First-principles data

| compound | symmetry | functional | result |
|---|---|---|---|
| C6H5N3 | P21/m | hybrid DFT (HSE06) | theoretical Eg^dir 4.03 eV; theoretical band gap including spin-orbit coupling 3.91 eV |
| Ba2LaCu6 | P6/mmm | DFT (r2SCAN) | imaginary part of the dielectric constant due to interband transitions at 3 eV 8.9; imaginary part of the dielectric constant due to interband transitions at 5 eV 3.6 |
| VFe3Rh4 | Pmma | DFT (r2SCAN) | N(EF) 0.79 per eV per atom |
| Ni2In-type EuH2 | - | DFT (r2SCAN) | Eu 5d contribution to N(EF) in states per eV per Eu atom 0.071; Eu 4f contribution to N(EF) in states per eV per Eu atom 0.10; H 1s contribution to N(EF) in states per eV per H atom 0.006 |